DFT results

crystal & space group & case & theory & remark & result \\
\hline
Sc$_4$AlN$_5$ & C2/m & biaxial ε$_∥$ = +3%, (010) plane & DFT (PBE) & doubtful & energy relative to the unstrained cell 26.53 meV/atom \\
AlAsO$_4$ & P3$_1$21 & (0001) biaxial strain, ε$_∥$ = +4.5%, ε$_⊥$ = 0 & DFT (PBEsol) & - & energy relative to the unstrained cell 9.188 meV/atom; mean in-plane stress, positive in tension 2.511 GPa \\
cubic perovskite BaZrO$_3$ & - & under uniaxial strain of -1.6% in the [110] direction & vdW-DF-cx & - & energy relative to the unstrained cell 2.828 meV/atom; uniaxial stress, positive in tension -3.878 GPa \\
SiGe$_5$N$_8$ & Pm & biaxial ε$_∥$ = -0.75%, (001) plane & DFT (PBEsol) & - & energy relative to the unstrained cell 1.645 meV/atom; mean in-plane stress, positive in tension -2.783 GPa \\
TiS & P$\bar{6}$m2 & uniaxial ε_[0001] = +2%, ε$_⊥$ = 0 & PET-OMAD-S (machine-learned potential) & - & energy relative to the unstrained cell 5.944 meV/atom; uniaxial stress, positive in tension 6.464 GPa \\
AgAu2 & Immm & -4.5% biaxial strain in the (001) plane, other dimensions held & EAM (force field) & - & energy relative to the unstrained cell 84.70 meV/atom; mean in-plane stress, positive in tension -20.21 GPa \\
SnMoSe4 & - & sheet, +0.8% uniaxial strain in its plane, at right angles to a shortest lattice vector & DFT (PBE) & doubtful & energy relative to the unstrained cell 0.302 meV/atom \\
SnGe$_2$Se$_3$ & Cm & [001], [010] shear strain component = +4.5% & DFT (PBEsol) & - & energy relative to the unstrained cell 1.228 meV/atom; shear stress 0.460 GPa \\
Pd6GeBi & R-3m & +1.5% biaxial strain in the (0001) plane & MACE-MPA-0 (machine-learned potential) & - & energy relative to the unstrained cell 4.642 meV/atom; mean in-plane stress, positive in tension 2.934 GPa \\
Co$_4$SiGe$_3$ & R3 & (0001) biaxial strain, ε$_∥$ = +3%, ε$_⊥$ = 0 & DFT (PBEsol) & - & energy relative to the unstrained cell 27.55 meV/atom; mean in-plane stress, positive in tension 11.64 GPa \\
CsNaF2 & R-3m & +1% biaxial strain in the (0001) plane & DFT (PBE) & - & energy relative to the unstrained cell 0.376 meV/atom; mean in-plane stress, positive in tension 0.503 GPa \\
paraelectric LiNbO$_3$ & R$\bar{3}$c & (11$\bar{2}$0) biaxial strain, ε$_∥$ = -1.5%, ε$_⊥$ = 0 & DFT (PBEsol) & - & energy relative to the unstrained cell 6.362 meV/atom; mean in-plane stress, positive in tension -5.987 GPa \\